| formula | space group | case | method | remark | result |
|---|---|---|---|---|---|
| Ag₃Au₂Mg₂ | C2/m | (100) surface plane, film 8.8 angstroms in thickness | MS0 | doubtful: it includes the strain energy of another functional's geometry | specific surface energy 1.2 J/m² |
| BiSn₂SbSe₅ | Cm | - | PBEsol | - | softest optical mode frequency at q = 0 (negative if unstable) 28.84 cm-1 |
| WPt2Ge3 | Pmc21 | (110) surface, 10.1 Å film | r2SCAN+SOC | - | workfunction 4.8 eV |
| Al₆TiSc | P4/mmm | Ga(Al) (next to 8 Al, 2 Sc and 2 Ti), substituted fraction x = 1/24 | r2SCAN | - | DOS near EF (about ±0.4 eV) 0.388 states/eV per atom |